DFT results

detailed balance with unit sticking on rev-vdW-DF2 run on AlH2(CH3) adsorbed on Al-terminated D023-ZrAl3(110) (remark: this method missed its lab check on binding energies) finished: log10 of the desorption rate constant in s⁻¹ (200 °C) = -5.2, log10 of the desorption rate constant in s⁻¹ (300 °C) = -1.2, log10 of the desorption rate constant in s⁻¹ (400 °C) = 1.5
detailed balance with unit sticking on r2SCAN+rVV10//rev-vdW-DF2 run on cyclo-C(CH2CH3)CH2CH2CH2CH/RuAl(110) (Al/Ru termination) (remark: the same calculation in rev-vdW-DF2 missed its lab check on binding energies; the slab's lower magnetic state isn't used) finished: log10 of the desorption rate constant in s⁻¹ (200 °C) = 1.2, log10 of the desorption rate constant in s⁻¹ (300 °C) = 4.2, log10 of the desorption rate constant in s⁻¹ (400 °C) = 6.3